formula & space group & system & theory & remark & result \\
\hline
Ba$_2$Ca$_4$AlPb & #2 & - & SOGGA11 & - & density of states within about 0.4 eV of the Fermi level 0.736 states/eV per atom \\
MnCo$_2$Se$_6$ & #12 & - & r²SCAN+rVV10 & - & bulk modulus 52 GPa \\
Ga7AlP4As4 & R3m & neutral As vacancy (site 1 of 4), 48-atom cell & r²SCAN & - & mean outward shift of the defect site's first shell of neighbours -0.244 Å; largest shift of a host atom 0.383 Å \\
Hf$_2$ZrPt$_3$Al$_3$ & #38 & - & r²SCAN & doubtful: the cells may differ in a second way, such as a distortion that only some of them made, so their differences needn't come from the stated change & reflectance at 589 nm 53.11 %; refractive index at 589 nm 3.411; extinction coefficient at 589 nm 3.105; refractive index at 193 nm 1.904; extinction coefficient at 193 nm 2.144 \\
Ca$_2$MgNi$_2$ (100) surface & #71 & film 6.2 angstroms in thickness & HSE06 & doubtful & density of states within about 0.2 eV of the Fermi level 0.372 states/eV per atom \\
La$_3$CBi & #221 & - & PBEsol & - & bulk modulus 66 GPa \\
ScNi2Ge2 & I4/mmm & - & r²SCAN & - & volume 14.9 Å³ per atom \\
SrMgSc$_2$Au$_4$ & #166 & Ti atom occupying a Sc lattice site, on 1 of 8 sublattice sites & HSE06 & - & density of states within about 0.4 eV of the Fermi level 0.497 states/eV per atom \\